Computed values

DFT (LDA) run on anatase TiO2 with 1 Gd for Ti and 1 interstitial H in 16 formula units, lowest arrangement found, stress-free, space group P1, the ideal anatase cell's axes a ≤ b (remark: the same calculation in r2SCAN+rVV10 missed its lab check; functionals disagree on whether it's polar; the cell is polar, so this may be a frozen ferroelectric's response) finished: frequency of the a-polarised soft phonon = 250 cm^-1, soft phonon frequency for polarization along b = 250 cm^-1, soft-mode frequency (E ∥ c) = 329 cm^-1, proportion of the ionic dielectric response along a arising from the soft phonon = 0.11, fraction of the b-axis ionic permittivity due to the soft mode = 0.25, fraction of the c-axis ionic permittivity due to the soft mode = 0.16
DFT-PBEsol run on (Gd + Ta)-doped rutile TiO2 (16-f.u. cell, Ti sites substituted with 1 Gd and 1 Ta), lowest-energy config. found, stress = 0, SG Cm, ideal rutile axes, a ≤ b (remark: the same calculation in r2SCAN+rVV10 missed its lab check; the rutile cell can't hold a distortion that may lower it; functionals disagree on how polar it is; the cell is polar, so this may be a frozen ferroelectric's response; undoped rutile TiO2 comes out much too soft) finished: frequency of the a-polarised soft phonon = 39 cm^-1, soft phonon frequency for polarization along b = 39 cm^-1, soft-mode frequency (E ∥ c) = 64 cm^-1, proportion of the ionic dielectric response along a arising from the soft phonon = 0.11, fraction of the b-axis ionic permittivity due to the soft mode = 0.11, fraction of the c-axis ionic permittivity due to the soft mode = 0.28
r2SCAN+rVV10 run on rutile TiO2 with 1 Ti replaced by Y and 1 O by Cl in a supercell of 16 formula units, lowest-energy config. found, stress = 0, SG Cm, ideal rutile axes, a ≤ b (remark: this method missed its lab check; the rutile cell can't hold a distortion that may lower it; the cell is polar, so this may be a frozen ferroelectric's response; undoped rutile TiO2 comes out much too soft) finished: frequency of the a-polarised soft phonon = 29 cm^-1, soft phonon frequency for polarization along b = 29 cm^-1, soft-mode frequency (E ∥ c) = 77 cm^-1, proportion of the ionic dielectric response along a arising from the soft phonon = 0.11, fraction of the b-axis ionic permittivity due to the soft mode = 0.11, fraction of the c-axis ionic permittivity due to the soft mode = 0.35
DFT-PBEsol run on perovskite SrTiO3/CaTiO3 (110) superlattice, 3 and 1 cation planes in turn, stress-free, space group Pnc2, pseudocubic axes a ≤ b (remark: the same calculation in r2SCAN+rVV10 missed its lab check; the cell is polar, so this may be a frozen ferroelectric's response; omits the quantum motion that keeps real SrTiO3 non-polar) finished: frequency of the a-polarised soft phonon = 58 cm^-1, soft phonon frequency for polarization along b = 58 cm^-1, soft-mode frequency (E ∥ c) = 74 cm^-1, proportion of the ionic dielectric response along a arising from the soft phonon = 0.52, fraction of the b-axis ionic permittivity due to the soft mode = 0.52, fraction of the c-axis ionic permittivity due to the soft mode = 0.42